{"compound": "extrinsic stacking fault on (1 1 1) with displacement vector 1/6[1 1 -2] on each of two planes in fcc Cu", "method": "PBEsol", "remark": "not checked against measurements", "stacking fault energy [J/m²]": 0.050}
{"compound": "stacking fault on (0 0 1) with displacement vector 1/4[1 1 0] in C54 TiSi2", "system": "a-axis shortest, c-axis longest", "method": "PBEsol", "remark": "not checked against measurements", "stacking fault energy [J/m²]": 0.184}
{"compound": "intrinsic stacking fault on (1 1 1) with displacement vector 1/6[1 1 -2] in fcc Ir", "method": "PBEsol", "remark": "not checked against measurements", "stacking fault energy [J/m²]": 0.391}
{"compound": "the complex stacking fault on (1 1 1) with displacement vector 1/6[1 1 -2] in L12 Al3Li", "method": "r2SCAN", "remark": "not checked against measurements", "stacking fault energy [J/m²]": 0.256}
{"compound": "intrinsic stacking fault on (1 1 1) with displacement vector 1/6[1 1 -2] in fcc Au", "method": "PBEsol", "remark": "not checked against measurements", "stacking fault energy [J/m²]": 0.033}
{"compound": "the stacking fault on (1 1 0) with displacement vector 1/4[1 -1 1] in C11b MoSi2", "method": "RPBE", "remark": "not checked against measurements", "stacking fault energy [J/m²]": 0.286}
{"compound": "complex stacking fault on (1 1 1) with displacement vector 1/6[1 1 -2] in L12 Al3Sc", "method": "r2SCAN", "remark": "not checked against measurements", "stacking fault energy [J/m²]": 0.572}
{"compound": "intrinsic stacking fault on (1 1 1) with displacement vector 1/6[1 1 -2] in fcc Rh", "method": "PBEsol", "remark": "not checked against measurements", "stacking fault energy [J/m²]": 0.228}